Crystal, Space group, Case, Theory, On-site force constant of Ir (in any direction) [eV/Å²]
zinc-blende GeSi, F-43m, "Ir on Si's site, ordered model, charge +1", r²SCAN, 17.1